First-principles data

Compound  Symmetry  Case  Theory  Remark  Result
CuF6KNi  F-43m  (311) surface plane  r2SCAN+U  may be polar  surface energy γ 0.79 J m-2
CoO3Te  R-3  -  r2SCAN+U+rVV10  -  mean atomic volume 14.6 Å3/atom
ordered Sn0.5Ge0.5  P21/m  start: HSE06  G₀W₀@HSE06 with spin-orbit coupling  -  class margin from G₀W₀ quasiparticle energies 0.64 eV; E_inv (G0W0, negative for inverted bands) -0.64 eV; lasting inversion energy E_inv at the G_0W_0 level -0.64 eV
Fe4MoTi3  Im-3m  -  r2SCAN  -  maximum local moment m_max 2.01 μB; magnetic polarization J 0.36 T; modulus of the electron spin polarization P(EF) 14 %